DFT results

1. N vacancy near the interface of SiO2 on Si3N4 (model 2), at a depth of 6.3 Å in amorphous Si3N4 from interface 2, 3-fold coordinated by Si: HSE06 hybrid DFT (remark: one site in one model; this method missed its lab check; includes rebonding) vertical CTL (+2 → +1) referenced to the VBM of a-Si3N4 3.11 eV, E_relax after vertical transition (+2 → +1) 1.99 eV, vertical CTL (+1 → +2) referenced to the VBM of a-Si3N4 -1.00 eV, E_relax after vertical transition (+1 → +2) 2.12 eV, mass-weighted atomic displacement on charge capture or emission, ΔQ (+2/+1) 13.8 amu^½ Å